First-principles data

We ran r²SCAN+rVV10 on the band of the Si-O stretch of OH bonded to Si (mixed with the bend of OH bonded to Si; motion of the slab's own bonds; the higher in wavenumber of 2 such; one mode per cell) at the reacting site after the step O-H* + O-SiMe2(NMe2)* → (O)2SiMe2* + HNMe2 (earlier: SiMe2(NMe2)2 binds at O-H and loses NMe2 as HNMe2) on a-SiO2 with 4.1 surface OH sites per nm² (supercell cross-section 1.5 nm²) (remark: such values missed their lab check in r2SCAN+rVV10; one small patch, and a learned potential made the glass; the product may have lower forms) and found that its harmonic wavenumber is 1045 cm-1.

When a N atom occupying an O lattice site (N_O) in o-HfO2 (Pca21) (charge +3, at a 3-fold site of O, C1 symmetry, local vibrational mode: the highest of 2, mainly a stretch of O-N) is calculated with PBEsol at r²SCAN's lattice (remark: its lab check passed, but had no case like this), the harmonic wavenumber is 929 cm-1.

When a gain peak (mostly the umbrella of CH3 bonded to Si) in the infrared difference spectrum (after less before, reacting groups only, field normal to the surface, 20 cm-1 line width) of the step N-H* + SiMe3(NMe2) → N-SiMe3* + HNMe2 on a-Si3N4 surface (4.3 NH2 nm⁻², 4.3 NH nm⁻²) (supercell cross-section 1.2 nm²) is calculated with r²SCAN+rVV10 (remark: such values missed their lab check in r2SCAN+rVV10; one small patch, and a learned potential made the glass; the product may have lower forms), the harmonic wavenumber is 1264 cm-1.

We ran r²SCAN+rVV10 on the band of the Si-H stretch of SiH bonded to three Si (the lower in wavenumber of 2 such; one mode per cell) at the reacting site after the step GaCl3(g) → GaCl2* + Cl* (at two bonded surface atoms (bare Si and bare Si)) on otherwise H-covered Si(110) (1.3 nm² cell) (remark: the product may have lower forms) and found that its harmonic wavenumber is 2123 cm-1, its anharmonic wavenumber (Morse estimate) is 2042 cm-1 and its harmonic wavenumber with D in place of H is 1526 cm-1.

When the vacancy-C pair (V_P–C_P) in zinc-blende InP (F-43m) (charge 0, C1 symmetry, local vibrational mode: the highest of 3, mainly a stretch of In-C) is calculated with PBEsol at r²SCAN's lattice, the harmonic wavenumber (64-site cell, one k-point) is 561 cm-1.

When the band of the in-plane vibration of H bonded to three Mo (mixed with the up-and-down vibration of H bonded to three Mo; the higher in wavenumber of 2 such; one mode per cell) at the reacting site after the step H2S → SH* + H* (H2S dissociates at a bond to H) on Mo(110), with half a layer of O in threefold hollows (2×1) (1.1 nm² cell) is calculated with r²SCAN+rVV10 (remark: such values missed their lab check in r2SCAN+rVV10; the product may have lower forms), the harmonic wavenumber is 836 cm-1 and the harmonic wavenumber with D in place of H is 592 cm-1.

When Si on Zr's site next to Si on Zr's site in monoclinic ZrO2 (P21/c) (charge +1, C1 symmetry, local vibrational mode: the highest of 3, mainly a stretch of O-Si) is calculated with HSE06 at r²SCAN's lattice (remark: its lab check passed, but had no case like this), the harmonic wavenumber (72-site cell, one k-point) is 928 cm-1.

When the band of the rock of CH3 bonded to Si (mixed with the antisymmetric Si-C stretch of CH3 bonded to Si; the 2nd highest in wavenumber of 3 such; 2 modes per cell) at the reacting site after the step O-H* + SiMe3(NMe2) → O-SiMe3* + HNMe2 on amorphous InGaZnO4 with 6.9 OH per nm² (1.2 nm² cell) is calculated with DFT (PBEsol) (remark: such values missed their lab check in r2SCAN+rVV10; one small patch, and a learned potential made the glass; the product may have lower forms), the harmonic wavenumber (intensity-weighted mean) is 726 cm-1.

We ran HSE06 at r²SCAN's lattice on the Sc-Li pair (Sc_Ga–Li_Ga) in wurtzite GaN (charge -2, Cs symmetry, local vibrational mode: the highest of 9, mostly of atoms other than the defect's Li) (remark: may lie within the host's longitudinal optical band) and found that its harmonic wavenumber is 768 cm-1.

We ran PBEsol at r²SCAN's lattice on Mg on Si's site next to interstitial F in 4H-SiC (P63mc) (4H polytype, charge -1, C1 but nearly Cs symmetry, local vibrational mode: the 3rd highest of 6 found about its light atoms, mostly of atoms other than the defect's F and Mg) (remark: the structure changed as it relaxed; further local modes may be missing; may lie within the host's longitudinal optical band) and found that its harmonic wavenumber is 963 cm-1.

We ran r²SCAN+rVV10 on the band of the bend of GeH bonded to three Ge (2 modes per cell) at the reacting site after the step S-H* + MoO2Cl2 → S-MoO2Cl* + HCl on Ge(100)-(2×1):H,SH (one of each per dimer, SH at the same end of every dimer in a row) (supercell cross-section 1.3 nm²) (remark: the product may have lower forms) and found that its harmonic wavenumber (intensity-weighted mean) is 561 cm-1 and its harmonic wavenumber with D in place of H is 401 cm-1.

We ran PBEsol at r²SCAN's lattice on the H-Mg pair (H_i–Mg_Al) in wurtzite AlN (charge 0, Cs symmetry, local vibrational mode: the highest of 3, mainly a stretch of N-H) and found that its harmonic wavenumber is 3064 cm-1.

We ran r²SCAN+rVV10 on the band of the bend of OH bonded to two Al (the highest in wavenumber of 3 such; one mode per cell) at the reacting site before the step O-SiMe3* + Al2Me6 → O-Al2Me5* + SiMe4 (earlier: SiMe3(NMe2) binds at O-H and loses NMe2 as HNMe2) on hydroxyl-covered (0001) face of alpha-Al2O3 with 15.3 bridged OH groups/nm² (supercell cross-section 1.4 nm²) (remark: such values missed their lab check in r2SCAN+rVV10) and found that its harmonic wavenumber is 949 cm-1.

When the band of the Si-H stretch of SiH bonded to two Ge and Si (one mode per cell) at the reacting site after the step Si2H6(g) → Si2H5* + H* (at the two atoms of one dimer (bare Si and bare Si)) on clean Si0.5Ge0.5(001)-2×1 (2.5 nm² cell) is calculated with DFT (PBEsol) (remark: the product may have lower forms), the harmonic wavenumber is 2085 cm-1.

We ran DFT (PBEsol) on the band of the symmetric C-H stretch of CH2 bonded to C and Ru (2 modes per cell) at the reacting site after the step Ru(dmbd)(CO)3 → Ru(dmbd)(CO)2* + CO* (dmbd = 2,3-dimethylbutadiene) on adsorbate-free W(110) (supercell cross-section 1.1 nm²) (remark: such values missed their lab check in r2SCAN+rVV10; the product may have lower forms) and found that its harmonic wavenumber (intensity-weighted mean) is 3034 cm-1.

When the band of the antisymmetric C-H stretch of CH3 bonded to Si (6 modes per cell) at the reacting site after the step SiMe3(NMe2) → SiMe3* + NMe2* on adsorbate-free Ag(111) (supercell cross-section 1.2 nm²) is calculated with rev-vdW-DF2 (remark: such values missed their lab check in r2SCAN+rVV10; the product may have lower forms), the harmonic wavenumber (intensity-weighted mean) is 2984 cm-1.

When the band of the symmetric Si-C stretch of CH3 bonded to Si (one mode per cell) at the reacting site after the step SiMe3(NMe2) → SiMe3* + NMe2* on adsorbate-free Rh(111) (supercell cross-section 1.0 nm²) is calculated with r²SCAN+rVV10 (remark: such values missed their lab check in r2SCAN+rVV10; the product may have lower forms), the harmonic wavenumber is 606 cm-1 and the harmonic wavenumber with D in place of H is 547 cm-1.

When the H-Hf pair (H_i–Hf_Y) in C-type Y2O3 (charge 0, C1 symmetry, local vibrational mode: the highest of 3) is calculated with RPBE at r²SCAN's lattice, the harmonic wavenumber is 1139 cm-1.

When the band of the umbrella of CH3 bonded to O (one mode per cell) at the reacting site after the step MeOH → OMe* + H* (MeOH dissociates at a bond to H) on Ru(0001), with a quarter layer of O in hcp hollows (2×2) (1.0 nm² cell) is calculated with r²SCAN+rVV10 (remark: such values missed their lab check in r2SCAN+rVV10; the product may have lower forms), the harmonic wavenumber is 1430 cm-1 and the harmonic wavenumber with D in place of H is 1076 cm-1.